Calculated properties

Compound	Case	Theory	Remark	Result
bare (100) face of TiN	Cl atom (in Cl3Si; bonded to Si, and to Ti of the surface; one of 4 alike) of the adsorbed product of the step Si2Cl6 → SiCl3* + SiCl3* (SiCl3 = trichlorosilyl), 0.86 nm⁻² coverage	PBEsol ΔSCF on r²SCAN+rVV10 geometries	its lab check passed, but had no case like this; the product may have lower forms	core-level Cl 2p3/2 binding energy (from the Fermi level, calibrated to one measured line) 199.78 eV
clean rutile TiO2(110)	Cl atom (in Cl3Si; bonded to Si; Cl-Si 2.01 Å; one of 2 alike) of the adsorbed product of the step Si2Cl6 → SiCl3* + SiCl3* (SiCl3 = trichlorosilyl), 0.87 nm⁻² coverage	PBEsol ΔSCF on r²SCAN+rVV10 geometries	its lab check passed, but had no case like this; the product may have lower forms	core-level Cl 2p3/2 binding energy (from the vacuum level of the adsorbate-free surface, calibrated to one measured line) 205.36 eV